Calculated properties

Cs2RhAgH6 (P-3m1) was studied in HSE06 hybrid DFT, where its calculated direct band gap equals 3.72 eV and its calculated SOC-corrected band gap equals 3.69 eV. Within r2SCAN+rVV10, As4La2YZr (P2/m, #10) is found to have a density of states at the Fermi energy of 0.25 per eV per atom.